## hexagonal Al1 Ga1 N2 V4 (P-6m2), NM calculation
DFT-r2SCAN results
formation energy per atom: -0.87 eV per atom

## hexagonal La1 Ni1 Zn1 (P-62m)
DFT-r2SCAN results
shear modulus: 24 GPa
E-modulus: 64 GPa

## orthorhombic As1 B1 Cd3 O7 (Pna21)
DFT-r2SCAN results
calculated band gap Eg: 2.28 eV

## rhombohedral In1 Ru4 Zr3 (11-20) (R-3m)
PET-MAD, on structures that it relaxed and DFT didn't results
remark: on (11−20), with the saddle 0.68 eV below the gas
activation energy for dissociative chemisorption of H2O(g) (ML potential energies and geometries): 0.00 eV

## monoclinic C3 Hf2 Mo2 (201) (C2/m)
DFT-r2SCAN results
E_vac − EF: 3.89 eV

## YAgSnSb (P4/nmm)
DFT-r2SCAN results
magnetic moment: 0.00 μB/atom

## TiRuO4 (Cmmm)
DFT-r2SCAN results
formation energy per atom: -2.20 eV per atom

## cubic Laves phase ZrIr2
DFT-r2SCAN results
magnetic moment: 0.00 μB/atom